Calculated properties

1. CuAgSi in F-43m: r²SCAN+D3(BJ) volume 15.8 Å³/atom
2. BaPdInGa in R3m: WC volume 26.2 Å³/atom